DFT results

| Compound | Symmetry | Functional | Result |
|---|---|---|---|
| Mn2Ir4ZnGa | P4/mmm | r2SCAN | formation energy from the elements -0.41 eV atom⁻¹ |
| LiV<sub>4</sub>O<sub>5</sub> | I4/m | r2SCAN | largest local moment 1.92 μ_B; net magnetization 0.00 T; spin polarization ratio at the Fermi energy (absolute value) 0.0 %; ferromagnetic stabilization energy relative to the lowest competing magnetic order -310 meV per magnetic atom |
| half-Heusler LuPtSb | F-43m | HSE06 | computed direct gap E<sub>g</sub>^dir 0.42 eV |
| B4O5S | C2 | PBE | volume 30.7 A^3/atom |
| TlRhSnBr<sub>6</sub> | R3 | vdW-DF-cx | volume 28.5 A^3/atom |
| MgTaO3F | Amm2 | HSE06 | computed VBM–CBM gap 4.82 eV |
| GdPtIn | P-62m | PBE | total magnetic moment per atom 0.00 μB per atom |
| TiNiAs | P4/nmm | r²SCAN+rVV10 | mass density 7.36 g/cm^3; ΔE vs. competing phases 38 meV atom⁻¹; atomization energy per atom 5.11 eV atom⁻¹; DOS(E<sub>F</sub>) 0.80 per eV per atom |
| CaMgNi<sub>4</sub>H<sub>4</sub> | Pmn2<sub>1</sub> | r2SCAN | formation energy from the elements -0.24 eV atom⁻¹ |
| Li<sub>2</sub>CaRu<sub>3</sub>P<sub>3</sub> | P4/nmm | r2SCAN | volume 16.5 A^3/atom |
| MnCrO3 | Cc | r²SCAN+U | mass density 5.16 g/cm^3 |
| K<sub>3</sub>Na(NO<sub>3</sub>)<sub>4</sub> | R-3 | r²SCANh | volume 15.1 A^3/atom |